| formula | case | functional | remark | result |
|---|---|---|---|---|
| an O vacancy near the interface of amorphous SiO2 on amorphous InGaZnO4 | 2.2 Å into the amorphous InGaZnO4 from interface 2, at a site bonded to 1 Ga + 2 Zn | hybrid DFT (HSE06) | one site in one model; this method missed its lab check | isotropic hyperfine coupling constant A_iso of the 67Zn nucleus with the most spin density, charge state +1 473.7 MHz |
| clean AlAs(110) | band of the rock of CH3 bonded to C (mixed with the C-C stretch of CH3 bonded to C; the 3rd highest in wavenumber of 3 such; 3 modes per cell) at the reacting site after the step AsH2C(CH3)3(g) → AsHC(CH3)3* + H* (at two bonded surface atoms (bare Al and bare As)), 1.4 nm² cell | r²SCAN+rVV10 | the product may have lower forms | harmonic wave number of the lowest-energy mode in the band 942 cm-1; ω_harm (highest mode of the band) 959 cm-1 |